DFT results

At the PET-OMat-S (machine-learned potential) level, Sc2MnPt9 (I4/mmm) (I4/mmm order with 56% unlike pairs) shows a ΔHf of -0.81 eV per atom. At the DFT (LDA) level, rhombohedral Ca2Rh3Zn (R-3m, no. 166) (remark: doubtful: it includes the strain energy of another functional's geometry) shows a ΔHf of -0.47 eV per atom.